| compound | symmetry | system | theory | result |
|---|---|---|---|---|
| Na2ReCl6 | No. 148 | - | r2SCAN+rVV10 | quadrupole coupling size (Re) 10.6 MHz; highest NQR line (Re) 2.82 MHz; field gradient Vzz (Cl) 14.3 ×10²¹ V/m²; field gradient's asymmetry (Cl) 0.02; quadrupole coupling size (Cl) 28.2 MHz; highest NQR line (Cl) 14.1 MHz |
| Ca2Co2Ga3 | C2/m | - | DFT (r2SCAN) | plasma frequency 2.69 eV; rms Fermi velocity 3.33 ×10⁵ m/s; resistivity times mean free path 24.6 ×10⁻¹⁶ Ω m²; lowest plasma frequency 1.87 eV; highest plasma frequency 3.59 eV; resistivity times mean free path along best axis 14.6 ×10⁻¹⁶ Ω m² |
| K8SrPo6 | No. 121 | - | r2SCAN+rVV10 | mean Bader basin volume (K) 23.7 Å³; mean Bader basin volume (Sr) 25.4 Å³; mean Bader basin volume (Po) 64.6 Å³ |
| Ca7Rh2Au2 | No. 44 | - | DFT (r2SCAN) | field gradient Vzz (Rh) -3.45 ×10²¹ V/m²; field gradient's asymmetry (Rh) 0.58 |
| Ba2CrUS6 | No. 12 | - | DFT (r2SCAN) | quadrupole coupling size (Cr) 0.606 MHz; highest NQR line (Cr) 0.305 MHz |
| Cu3Sb (copper(I) antimonide) | No. 194 | 121Sb Mössbauer spectroscopy | DFT (r2SCAN) | isomer shift against InSb (Sb) 0.16 mm/s; quadrupole coupling (Sb) 2.45 mm/s; field gradient Vzz (Sb) -5.59 ×10²¹ V/m²; field gradient's asymmetry (Sb) 0.00 |
| Bi2AlSe2BrCl4 | No. 2 | - | r2SCAN+rVV10 shifted to the HSE06 gap | refractive index at long wavelengths 2.48; electronic permittivity 6.17; refractive index at 589 nm 2.75; birefringence at long wavelengths 0.258; birefringence at 589 nm 0.428; onset of direct absorption at 1 per μm 2.34 eV |
| La2Ir3Al5 | No. 72 | - | DFT (r2SCAN) | mean interband ε2 from 800 to 2500 nm 32 |
| Ba3SiO5 (tribarium silicate) | No. 215 | - | GW (G0W0@r2SCAN) | computed band gap 5.0 eV |
| Cs2Th(BO3)2 | No. 166 | - | DFT (r2SCAN) | volume 17 Å³/atom |
| Li3Pa3Se8 | No. 166 | - | hybrid DFT (HSE06) | computed least direct gap 0.33 eV |
| La4Mg3Al | No. 123 | - | DFT (r2SCAN) | electrons per atom (filled shells, La 5d) 2.6; band centre from the Fermi level (filled shells, La 5d) -1.25 eV; electrons per atom (filled shells, La 4f) 0.1; band centre from the Fermi level (filled shells, La 4f) -0.75 eV; electrons per atom (filled shells, Al 3p) 2.0; band centre from the Fermi level (filled shells, Al 3p) -1.50 eV |
| Pr(NH2SO3)3·2H2O | No. 2 | - | r2SCAN+rVV10 | bulk modulus 28 GPa |
| Ca2Ni2Ag | No. 71 | - | DFT (r2SCAN) | volume 20 Å³/atom |
| ZrNi12 | No. 139 | - | DFT (r2SCAN) | states at the Fermi level 1.22 per eV per atom |
| K2CuMnCl5 | No. 36 | - | r2SCAN+U+rVV10 | net magnetic moment 0.0 μB/atom |